First-principles data

Compound  Symmetry  Case  Functional  Remark  Result  expt.
HfMoN2  P-3m1  -  PBE  -  average Fermi velocity 3.648 10⁵ m/s  -
GaAlNSb  R3m, no. 160  -  r2SCAN+rVV10  doubtful  average Fermi velocity 11.86 10⁵ m/s  -
CuSbTe₂  P4̄m2, no. 115  -  PBE+D3(BJ)  doubtful  average Fermi velocity 6.115 10⁵ m/s  -
BaPtSb  P6̄m2, no. 187  -  PBE  doubtful  average Fermi velocity 4.247 10⁵ m/s  -
CoFe₂Ni  Pmm2, no. 25  -  r²SCAN  doubtful  average Fermi velocity 3.028 10⁵ m/s  -
Ni₃Si  Pm3̄m, no. 221  -  PBE  -  average Fermi velocity 1.632 10⁵ m/s; isotropic shear modulus μ (Hill approximation) 105.0 GPa; Young's modulus (Voigt–Reuss–Hill average) 270.4 GPa; elastic constant C11 313.5 GPa; elastic constant C12 161.3 GPa; elastic constant C44 130.3 GPa  Young's modulus 139.3 GPa
alpha′-Ag3In  Pm-3m  at 10 GPa  PBE  -  average Fermi velocity 12.44 10⁵ m/s  -
HfTaN₂  P6̄m2, no. 187  -  rVV10  doubtful  average Fermi velocity 4.773 10⁵ m/s  -